First-principles data

Formula	System	Functional	Ge-Si Wiberg bond order (bond to the leaving group)	Intrinsic atomic orbital charge on the central Ge [e]	Intrinsic atomic orbital charge on the leaving Si [e]	Ge-O Wiberg bond order (forming bond)
the second transition state in the aqueous oxidation of the Ge-Si bond of GeH2-Si on an edge of a ten-atom cage cut from silicon and capped with H, as on a (100) face, with Si elsewhere (a cluster model of SiGe) by H2O2	3 further explicit waters, etchant at 1 mol/L, multistep oxidation; at this point: Ge-O forms, Ge-Si breaks, O-O breaks and H transfer	ωB97M-V/SMD//B3LYP-D4	0.70	0.05	0.49	0.17